Within hybrid DFT (HSE06), the (010) face of monoclinic MgCu<sub>2</sub>In<sub>2</sub>S<sub>5</sub> (space group Cm) (7.9-Å-thick slab) is found to have a computed band gap of 1.72 eV.